Calculated properties

amorphous Si2N2O with 1.7 NH2, 3.4 OH and 3.4 NH per nm², reaction PH3 → PH2* + H* (with the H going to the surface's N or O, opening one of the surface's Si-N bonds), 1.18 nm² cell by r2SCAN+rVV10 (remark: its edge-sharing tetrahedra may be unusually reactive; one patch of a glass that a learned potential made; the slab has a lower form) → bond distance of the new H-N bond in the final state 1.01 Å, bond distance of the new P-Si bond in the final state 2.26 Å